Computed values

formula  space group  case  theory  remark  result
AgAsO3  C2/m  -  hybrid DFT (HSE06)  doubtful  mh* (harmonic average over directions) 1.071 m_0
Mo₂NbHf  Pm  lattice parameters set to TiNbMo₂ values  revTPSS  -  computed bandgap energy 0.00 eV
Al₃Ga₂As₃Sb₂  Imm2  biaxially strained by +1.5% in the (001) plane  hybrid DFT (HSE06)  without LO-TO splitting  highest phonon wavenumber at q = 0 (without LO–TO splitting) 363 cm-1
SnCuZr₂  P4/mmm  -  optPBE-vdW  -  computed bandgap energy 0.00 eV
Zn₂CdMgTe₄  R3m  -  DFT (r2SCAN)  -  lattice parameter a 4.455 Å; lattice parameter c 43.98 Å; ρ 5.126 g/cm^3; mean nearest-neighbour distance 2.693 Å
Si3GeTe4I4  P1  -  r2SCAN+D3(BJ)  -  atomic volume 35.9 Å^3/atom
ZnAgAu₂Zr₂Mg₂  P4̄m2  -  PET-MAD-S 1.6 (machine-learned potential)  -  bulk modulus B0 94 GPa
HgPb₆Se₇  I4/mmm  -  r2SCAN+rVV10  -  atomic volume 28.2 Å^3/atom
NiLiZn5  P4/mmm  -  DFT (r2SCAN)  -  average DOS within approximately ±0.2 eV of the Fermi level 0.351 states/eV per atom
Sc₂Ag₂S₃Se  C2  -  GW (G0W0@HSE06)  -  computed smallest valence-to-conduction band gap at the same k-point 3.584 eV
TaLi₃Te₄  P4̄3m  -  hybrid DFT (HSE06)  -  computed bandgap energy 2.52 eV
LaMoN3  Pmc21  +1.6% uniaxial strain along [010], other dimensions held  DFT (PBEsol)  doubtful  direction-averaged optical dielectric constant 14.59; direction-averaged n(0) 3.820
SnMgO₃  P2₁/m  -2.4% [010] uniaxial strain, lateral dimensions fixed  DSH  -  computed smallest valence-to-conduction band gap at the same k-point 6.188 eV
WYN₃  R3c  -  DFT (r2SCAN)  without LO-TO splitting  highest phonon wavenumber at q = 0 (without LO–TO splitting) 984 cm-1
SnPbK₂Sb₂  P3m1  lattice parameters set to K₂PbSnAs₂ values  DFT (r2SCAN)  -  mean nearest-neighbour distance 3.032 Å; average distance from the Sb site to its 3 nearest neighbors 2.858 Å
Sr3Ag2Mg2P4  P-3m1  +1% biaxial strain in the (10-10) plane  CAM-B3LYP  -  atomic volume 23.9 Å^3/atom